HSE06-D3(BJ)//r2SCAN+rVV10 with a CCSD(T) cluster correction gives the etch step (*O)3Si(OH) + HF(g) + HF(g) → (*O)3SiF + HF(g) + H2O(g) (HF replacing OH, with a second HF as the proton's relay) on α-quartz SiO2(10-10) with 7.6 vicinal silanols per nm² (simulation cell of 1.31 nm²) (remark: r2SCAN+rVV10 missed its lab check on barriers) a reaction barrier measured from the adsorbed initial state of 1.07 eV, a ΔE‡ measured from the separated reactants of 0.08 eV, a backward barrier from the surface-bound products of 1.00 eV and an overall energy barrier (largest increase from any state to a subsequent one, including desorption) of 1.15 eV.
ωB97M-V//r2SCAN+rVV10 with a CCSD(T) cluster correction predicts that the reaction AsH3(g) + H* → AsH2* + H2(g) (exchange with a surface group; the two bonds swap partners) at a surface Si atom that is rebonded to a step on hydrogen-covered silicon (001)-2×1 surface containing rebonded SB steps (A = 4.73 nm² per surface cell) (remark: not checked against measurements; a lower path may exist) has an activation energy with respect to the adsorbed reactant of 2.50 eV, an apparent barrier referenced to separated reactants of 2.19 eV, a backward barrier from the adsorbed products of 2.63 eV and an overall energy barrier including desorption (largest rise from any state to a later one) of 2.50 eV.